B19 MoRh in Pmma, (100) surface, 6.6 Å film by HSE (remark: doubtful: it includes the strain energy of another functional's geometry) => surface energy 2.74 J/m2
hexagonal Nb$_3$Ta$_4$ in #191 by GGA-PBEsol => density of states within about 0.4 eV of the Fermi level 0.981 states/eV per atom
trigonal ordered In$_{0.625}$Ga$_{0.375}$As in #156, neutral As-on-Ga antisite defect, cell size N$_{atoms}$ = 32 by r2SCAN+rVV10 => computed gap between filled and empty levels 0.000 eV
rhombohedral Sc$_2$Te$_3$(0001) in #167, 9.9 Å thick film by SCAN+rVV10 => electron affinity 4.75 eV
tetragonal In$_2$CuPSe$_2$ in #119 by MS0 (remark: doubtful: it includes the strain energy of another functional's geometry) => formation energy -0.36 eV/atom
hexagonal AgNi$_2$Co$_3$(11-20) in #187, 5.1 Å thick film by GGA-PBEsol => mean distance to the nearest neighbour 2.383 Å, distance between the film's outermost nuclei 4.476 Å, shortest distance between two atoms 2.323 Å
Al2Se2Te in I41md by HSE => formation energy -0.88 eV/atom
monoclinic Sc$_4$In$_3$TlO$_8$ in #6 by r²SCAN (remark: doubtful) => hole mass (harmonic mean over directions) 0.980 m_e